Computed values

Ba2LaTaO6 in No. 148, neutral La antisite on the Ba site, periodic cell with 30 atoms; PBEsol (remark: doubtful); total spin magnetic moment of the cell 0.292 μ_B; maximum spin magnetic moment on a single atom 0.064 μ_B
Ac2MnO2Se2 in No. 2, neutral vacancy on the O sublattice, periodic cell with 28 atoms; TASK; total spin magnetic moment of the cell 0.000 μ_B; maximum spin magnetic moment on a single atom 4.609 μ_B
monoclinic LaTaO4 in P21/c, Cd substituting for Ta, 1 in 4; PBEsol; total spin magnetic moment of the cell 1 μ_B; maximum spin magnetic moment on a single atom 0.381 μ_B
ScAl2N3 in No. 119, Fe substitutional on Al, 1 of 10 replaced; r2SCAN; total spin magnetic moment of the cell 5 μ_B; maximum spin magnetic moment on a single atom 3.676 μ_B
LiNbTe2 in No. 194, neutral Te antisite on the Li site, periodic cell with 32 atoms; PBEsol (remark: doubtful: the moment doesn't fit the electron count, so bands are partly filled on this k-mesh); total spin magnetic moment of the cell 0.895 μ_B; maximum spin magnetic moment on a single atom 0.232 μ_B
InGeO3 in No. 162, Al substitutional on Ge, 1 of 6 replaced; r2SCAN; total spin magnetic moment of the cell 1 μ_B; maximum spin magnetic moment on a single atom 0.215 μ_B
K3BAs2 in C2/c, Te substituting for As, 1 in 8; vdW-DF2; total spin magnetic moment of the cell 1 μ_B; maximum spin magnetic moment on a single atom 0.215 μ_B
Cu2HgSnS4 in I-42m, As substituting for Hg, 1 in 4; r2SCAN+rVV10 (remark: doubtful); total spin magnetic moment of the cell 0.189 μ_B; maximum spin magnetic moment on a single atom 0.046 μ_B